First-principles data

* Hg2Zn2OF6 [Fd-3m], neutral Hg-on-Zn antisite, 44-atom cell, from the pure elements: PBEsol+D3 (remark: doubtful: it includes the strain energy of another functional's geometry) defect formation enthalpy ΔHf 3.12 eV
* YSc4 [C2/m], neutral scandium-on-yttrium antisite defect, Y-rich limit, 30-atom supercell: vdW-DF2 (remark: doubtful: it includes the strain energy of another functional's geometry) defect formation enthalpy ΔHf -0.13 eV
* RuNiCu9Al [P3m1], neutral copper vacancy (next to 8 Cu), 36-atom host supercell, chemical potentials taken from the elemental phases: HSE06 (remark: doubtful: it includes the strain energy of another functional's geometry) defect formation enthalpy ΔHf 0.79 eV
* MoCr4Pt [F-43m], neutral hydrogen interstitial defect, 24-atom host supercell, chemical potentials taken from the elemental phases: AM05 (remark: doubtful: it includes the strain energy of another functional's geometry) defect formation enthalpy ΔHf 0.27 eV
* RbLi2InCl6 [R-3], neutral chlorine vacancy, 30-atom host supercell, chemical potentials taken from the elemental phases: HSE06 defect formation enthalpy ΔHf 3.03 eV
* CaAgBi [Cmc21], neutral calcium vacancy, 24-atom host supercell, chemical potentials taken from the elemental phases: PBEsol (remark: doubtful) defect formation enthalpy ΔHf 2.47 eV
* Ag6TaNbS8 [P-4m2], neutral silver vacancy (site 2 of 3), 32-atom host supercell, chemical potentials taken from the elemental phases: MACE-MPA-0 (machine-learned potential) defect formation enthalpy ΔHf 0.42 eV
* MgCd3Zn2O6 [Pm], neutral O vacancy (site 3 of 6), 24-atom cell, from the pure elements: vdW-DF2 (remark: doubtful: it includes the strain energy of another functional's geometry) defect formation enthalpy ΔHf 2.52 eV
* Ga4AlAsSb4 [Imm2], neutral Al-on-Sb antisite (site 1 of 4), 30-atom cell, from the pure elements: r2SCAN defect formation enthalpy ΔHf 2.38 eV
* MgZr2Mo [P4/mmm], neutral magnesium vacancy, 32-atom host supercell, chemical potentials taken from the elemental phases: r2SCAN+SOC (remark: doubtful: it includes the strain energy of another functional's geometry) defect formation enthalpy ΔHf 1.66 eV
* RbAgPtF6 [P312], neutral lithium interstitial defect, 27-atom host supercell, chemical potentials taken from the elemental phases: mBEEF (remark: doubtful: it includes the strain energy of another functional's geometry) defect formation enthalpy ΔHf -2.11 eV
* Li2RaSiS4 [I-42m], neutral sulfur-on-silicon antisite defect, 32-atom host supercell, chemical potentials taken from the elemental phases: PBEsol defect formation enthalpy ΔHf 4.53 eV
* ZrP2O6F2 [P-3], neutral F vacancy, 33-atom cell, from the pure elements: r2SCAN+D3(BJ) defect formation enthalpy ΔHf 5.42 eV
* Cd5SeTe4 [I-4m2], neutral selenium-on-tellurium antisite defect (site 2 of 2), 30-atom host supercell, chemical potentials taken from the elemental phases: AM05 (remark: doubtful: it includes the strain energy of another functional's geometry) defect formation enthalpy ΔHf -0.25 eV
* In3Ga3P4As2 [Pmm2], neutral arsenic vacancy (next to 2 Ga and 2 In), 24-atom host supercell, chemical potentials taken from the elemental phases: MACE-MPA-0 (machine-learned potential) defect formation enthalpy ΔHf 1.99 eV
* HfZrMoRh [P4mm], neutral Mo-on-Rh antisite, 32-atom cell, from the pure elements: r2SCAN defect formation enthalpy ΔHf 2.12 eV
* Ge2Si [Cm], neutral germanium vacancy (site 4 of 8), Ge-rich limit, 72-atom supercell: MS-PBEl (remark: doubtful: it includes the strain energy of another functional's geometry) defect formation enthalpy ΔHf 2.90 eV
* Y3Sc4AlN8 [P2], neutral aluminum-on-scandium antisite defect (site 4 of 4), 32-atom host supercell, chemical potentials taken from the elemental phases: PBEsol defect formation enthalpy ΔHf 2.09 eV
* Au3Ag2In4 [P3m1], neutral silver-on-gold antisite defect (next to 1 Ag and 7 In), 36-atom host supercell, chemical potentials taken from the elemental phases: r2SCAN defect formation enthalpy ΔHf 0.77 eV
* MgH6Cu3O6Cl2 [P-3m1], neutral lithium interstitial defect, 36-atom host supercell, chemical potentials taken from the elemental phases: HSE06 (remark: doubtful: it includes the strain energy of another functional's geometry) defect formation enthalpy ΔHf -0.78 eV
* Sb2SSeTe [P1], neutral tellurium vacancy (site 1 of 3), 30-atom host supercell, chemical potentials taken from the elemental phases: HSE06+D3(BJ) (remark: doubtful: it includes the strain energy of another functional's geometry) defect formation enthalpy ΔHf 1.18 eV
* Ti2Ru4PtAl3 [R3m], neutral Al-on-Ti antisite (next to 6 Al, 1 Pt and 7 Ru), 30-atom cell, from the pure elements: r2SCAN+SOC (remark: doubtful: it includes the strain energy of another functional's geometry) defect formation enthalpy ΔHf 0.44 eV
* Mo4Cr3 [P6/mmm], neutral molybdenum vacancy (15-fold site), Cr-rich limit, 28-atom supercell: LDA (remark: doubtful: it includes the strain energy of another functional's geometry) defect formation enthalpy ΔHf 4.47 eV
* Ga7BAs4Sb4 [P1], neutral gallium vacancy (site 1 of 7), 32-atom host supercell, chemical potentials taken from the elemental phases: r2SCAN (remark: doubtful) defect formation enthalpy ΔHf 1.93 eV
* CdSnZnO3 [P21/m], neutral Zn-on-Cd antisite, 24-atom cell, from the pure elements: optB88-vdW (remark: doubtful: it includes the strain energy of another functional's geometry) defect formation enthalpy ΔHf -0.22 eV
* Hf3Ti3Ge2Si [P31m], neutral titanium vacancy, 27-atom host supercell, chemical potentials taken from the elemental phases: HSE06 (remark: doubtful: it includes the strain energy of another functional's geometry) defect formation enthalpy ΔHf 3.47 eV
* Zr6MnIn2 [P-62m], neutral interstitial zirconium, 27-atom host supercell, chemical potentials taken from the elemental phases: PBEsol defect formation enthalpy ΔHf 3.03 eV
* TaNbN2 [P-62m], neutral tantalum vacancy (site 1 of 2), 36-atom host supercell, chemical potentials taken from the elemental phases: PBEsol defect formation enthalpy ΔHf 3.67 eV
* Sc2S [P4/nmm], neutral Sc vacancy (5-fold site), 24-atom cell, S-rich: LDA (remark: doubtful: it includes the strain energy of another functional's geometry) defect formation enthalpy ΔHf 0.19 eV
* Mg6TiO8 [Fm-3m], neutral interstitial titanium, 30-atom host supercell, chemical potentials taken from the elemental phases: r2SCAN+rVV10 defect formation enthalpy ΔHf 0.25 eV
* Sc5Au4In [P4/mmm], neutral scandium-on-indium antisite defect, 40-atom host supercell, chemical potentials taken from the elemental phases: r2SCAN defect formation enthalpy ΔHf 0.99 eV
* Hf4TiS10 [P-3m1], neutral hafnium vacancy (site 1 of 2), 45-atom host supercell, chemical potentials taken from the elemental phases: r2SCAN+D3(BJ) defect formation enthalpy ΔHf 8.01 eV